Calculated properties

OH-covered amorphous SiO2 (4.1 nm⁻²), etch step (*O)3SiF + HF(g) + NH3(g) → (*O)2SiF2 + *OH + NH3(g) (HF breaking the Si-O back bond, with NH3 as the proton's relay), starting geometry around one Si atom: Si-F bond of 1.59 Å, Si-O bonds of 1.60, 1.63 and 1.63 Å, in a cell of 1.45 nm² by ωB97M-V//r2SCAN+rVV10 (remark: r2SCAN+rVV10 missed its lab check on barriers; one patch of a glass that a learned potential made; one site of one small amorphous model; the reference surface relaxed to a lower form; the surface is metastable, as it has a lower form) -> intrinsic barrier from the adsorbed state 0.49 eV, TS energy relative to separated reactants -1.00 eV, reverse activation energy from the adsorbed products 0.70 eV